Simulation summary

[DFT (LDA)] BaCaMgTe3 (Cmcm): computed VBM–CBM gap = 1.45 eV
[HISS] YSi (Cmcm), on the lattice of LuSi: computed VBM–CBM gap = 0.00 eV [experiment: unstrained YSi (Cmcm): band gap 0 eV (metallic, no gap)]
[mBEEF] La2ScAg3 (P4/mmm): computed VBM–CBM gap = 0.00 eV
[DFT (LDA)] ordered HfSiTe0.5Se0.5 (P4mm): computed VBM–CBM gap = 0.00 eV
[DFT-PBEsol] Cu4S3O (I-42m), at 5 GPa: computed VBM–CBM gap = 0.00 eV
[PBE0-1/3] Be4Se3O (P-43m): computed VBM–CBM gap = 3.76 eV
[HISS] CsLiGeF6 (P312), -1.5% biaxial strain in the (0001) plane: computed VBM–CBM gap = 9.66 eV
[PBE0] In4Ga3P3As4 (R3m), +1.5% uniaxial strain along [0001]: computed VBM–CBM gap = 1.20 eV
[DFT-HSE06] ordered Cd0.2Mg0.8S0.4Te0.6 (Cm): computed VBM–CBM gap = 2.47 eV
[HSEsol] WNb (P21/m), on the lattice of TaNb: computed VBM–CBM gap = 0.00 eV
[SCAN] Ba2TiMnSe6 (P-3m1), +0.75% biaxial strain in the (0001) plane (remark: not the ground state): computed VBM–CBM gap = 0.00 eV
[DFT-HSE06] TaNb4Mo (Cmmm), -1% uniaxial strain along [100]: computed VBM–CBM gap = 0.00 eV